With isotropic Eliashberg theory in r2SCAN, we obtain for Y2RhIr (space group Fm-3m) a Tc obtained from the isotropic Eliashberg equations with the r²SCAN functional of 0.0 K.
With isotropic Eliashberg theory in r2SCAN, we obtain for Ti₂CN (space group R3̄m, No. 166) a Tc obtained from the isotropic Eliashberg equations with the r²SCAN functional of 2.0 K.
With isotropic Eliashberg theory in r2SCAN, we obtain for Sr₂RhH₆ (space group Fm3̄m, No. 225) a Tc obtained from the isotropic Eliashberg equations with the r²SCAN functional of 0.0 K.
With isotropic Eliashberg theory in r2SCAN, we obtain for NaPdTe (space group F-43m) a Tc obtained from the isotropic Eliashberg equations with the r²SCAN functional of 1.1 K.
Calculations on BeAl₃ (space group Pm3̄m, No. 221) with isotropic Eliashberg theory in r2SCAN yield a Tc obtained from the isotropic Eliashberg equations with the r²SCAN functional of 5.0 K.